A (100)-cut slab of Cu2Ge2Th (film thickness ~8 Å, plane indexed on the ordered lattice, Ag replacing the outermost Cu atoms) was studied in DFT-PBEsol, where its WF equals 4.38 eV.